Simulation summary

| crystal | space group | method | result |
|---|---|---|---|
| CaPtAuIn | No. 160 | GGA-PBEsol | C13 30.32 GPa; C33 42.57 GPa; C44 24.63 GPa; direction-averaged Drude plasma frequency 6.215 eV; intraband plasma frequency ωp (E ∥ ab) 6.886 eV; unscreened plasma frequency along c 4.591 eV |
| Hf2VAu | P4/mmm | HSE12s | C13 117.6 GPa; C33 170.9 GPa; C44 59.92 GPa; isotropic Poisson ratio (VRH) 0.367; longitudinal wave velocity of the polycrystalline aggregate 3.810 km s⁻¹; polycrystalline shear wave velocity 1.744 km s⁻¹ |